With HSE, we obtain for trigonal Si$_{5}$C$_{3}$ in P3m1, #156 a density of states within about 0.4 eV of the Fermi level of 0.165 states/eV per atom.
With r²SCAN+SOC, we obtain for neutral B at an interstitial site in orthorhombic Sc$_{4}$Sb$_{3}$Te in Cmmm, #65 (32-atom cell) a density of states within about 0.4 eV of the Fermi level of 0.379 states/eV per atom.
Calculations on Ag replacing Pt (next to 12 Pt) in tetragonal MoPt$_{4}$ in I4/mmm, #139 (12.5% Ag) with vdW-DF-cx yield a density of states within about 0.4 eV of the Fermi level of 0.836 states/eV per atom.
With optPBE-vdW, we obtain for trigonal Y$_{3}$NiGa$_{3}$Sn$_{2}$ in P31m, #157 a density of states within about 0.4 eV of the Fermi level of 0.472 states/eV per atom.
With rVV10, we obtain for a neutral Se vacancy (site 4 of 5) in Sn3Ge2Se10 in P-1 (30-atom cell) a density of states within about 0.4 eV of the Fermi level of 0.330 states/eV per atom.
Calculations on Sb replacing Pt in Cu3Au-type Pt$_{3}$In (1 in 24) with OFR2 yield a density of states within about 0.4 eV of the Fermi level of 0.473 states/eV per atom.
Calculations on neutral antisite Al on the Ir sublattice in tetragonal IrCuAl$_{6}$ in P4/mmm, #123 (32-atom cell) with r²SCAN+rVV10 yield a density of states within about 0.4 eV of the Fermi level of 0.349 states/eV per atom.
With BEEF-vdW, we obtain for monoclinic Sr$_{2}$Pd$_{6}$Ga in C2/m, #12 a density of states within about 0.4 eV of the Fermi level of 0.354 states/eV per atom.